- silicon in place of carbon close to where SiO2 meets the polar surfaces of the 4H polytype of SiC, 4H-SiC(000-1) C face against SiO2, interface 2, 0.4 Å into the 4H-SiC, 4 Si nearest neighbours: hybrid DFT (HSE06) (remark: one site in one model; one charge is only metastable; this method missed its lab check) vertical level above valence band of 4H-SiC (charge -1 to 0) 2.25 eV, relaxation energy after the vertical transition (charge -1 to 0) 2.44 eV, mass-weighted displacement ΔQ between the charge states (0/-1) 4.9 amu^½ Å